Computed values

With HSE06 on r2SCAN geometries, we obtain for an O atom (bonded to 4 In; 2.68 Å from the defect) at an O vacancy with one H 2.7 Å away (charge -1; as H on metal; the missing O was bonded to 4 In; the metals nearest to the vacant site are In at 1.9 Å, In at 2.3 Å, In at 2.6 Å, In at 2.7 Å and In at 2.8 Å) in amorphous oxide with a metal composition of In:Ga:Zn = 3:1:1 (remark: such values missed their lab check; a learned potential made the glass; it may ionize in a larger cell; metals trap two of the electrons, and in HSE06 such forms are almost never as stable as charge +1) a quadrupole coupling C_Q of ¹⁷O of 3.31 MHz.
Calculations on the gas-phase reaction HfCpCl3 + B(OH)(OSiH3)2 → Hf(OB(OSiH3)2)Cl3 + CpH (second reactant: a molecular model of boron's hydroxyl; surface modeled: silica) with ωB97M-V//ωB97X-D3(BJ) (remark: not checked against measurements; another of the model's groups binds in the highest saddle, which may lie too low; part of the path wasn't followed, so the barrier may be higher) yield an activation enthalpy at 298 K (from separated reactants, singlet path) of 62.6 kJ/mol.
With DFT-HSE06, we obtain for the Mg$_\text{Al}$-Zr$_\text{Al}$ complex in w-aluminum nitride (charge -1, spin 1/2, about Cs symmetry, nucleus: Zr with 5 N at 1.99 to 2.73 Å, part of the defect and with the most spin) (remark: hardly checked against measurements for such a metal; the orbital term is left out, and may be large; the isotropic part lacks core polarization) an axial ⁹¹Zr hyperfine coupling b (A∥ = a + 2b) of 19.1 MHz.
With DFT-HSE06, we obtain for the Cl$_\text{O}$-Ge$_\text{Al}$ complex in α-aluminium oxide (minimum-energy configuration at every charge state) (remark: not checked against measurements) a relaxation volume (charge 0) of 22.0 Å³, a slope of the formation energy with tensile biaxial strain in the (001) plane (charge 0) of -637 meV/%, a slope of the formation energy with tensile strain under uniaxial stress along [100] (charge 0, minimum over orientations) of -246 meV/% and a slope of the formation energy with tensile strain under uniaxial stress along [100] (charge 0, maximum over orientations) of -192 meV/%.
With DFT-r2SCAN, we obtain for one impact of a neutral 25 eV Ar atom on Si(100)-(2×1), with one H on each dimer atom (incident along the normal, on a line that passes 0.35 Å from H 1.4 Å above the top and 0.28 Å from Si at the top, slab at 0 K) (remark: not checked against measurements; not converged with the k-mesh; one trajectory, not a mean) a lasting energy change (of the relaxed slab and whatever left it, at rest, over the untouched slab and the free projectile) of 7.97 eV.
Calculations on the reaction Si3H8(g) + H* → Si2H5* + SiH4(g) (exchange with a surface group; the molecule's Si atom gives one of its own H atoms to the leaving group, and takes the surface's) at a surface Sn atom next to Ge on hydrogen-terminated Ge(001)-2×1 surface (A = 2.56 nm² per surface cell) with r2SCAN+rVV10 (remark: not checked against measurements) yield an adsorption energy before reaction (negative if bound) of -0.45 eV, a reaction energy (from the separated reactants to the separated products) of -0.55 eV, a reaction energy (from the separated reactants to the adsorbed products, before desorption) of -0.75 eV and a desorption energy of the gaseous product of 0.20 eV.
With rev-vdW-DF2//r2SCAN+rVV10, we obtain for the reaction ZrCl4 → ZrCl3* + Cl* (dissociative adsorption) on bare Ge(100) with asymmetric dimers in a p(2×2) arrangement (A = 1.28 nm² per surface cell) (remark: r2SCAN+rVV10 missed its lab check on barriers) an activation barrier (from the adsorbed state) of 0.21 eV, a transition-state energy (relative to the separated reactants) of -0.69 eV and a reverse barrier of 0.02 eV.
Calculations on interstitial C next to interstitial C in 4H-SiC (P63mc) (net spin 0 μB at charge +2 and 1 μB at charge +1) with DD-r2SCAN yield a transition level above valence band (+2/+1) of 0.44 eV and a transition level below conduction band (+2/+1) of 3.06 eV.